Computed values

r2SCAN+rVV10 predicts that a neutral Te vacancy in Sc5Sb4Te (Immm) has a vacancy-induced change in total magnetic moment of 0.00 μ_B.

r²SCAN predicts that Sr₂PdIn₃ (Cm, no. 8) has a bulk modulus K of 46 GPa.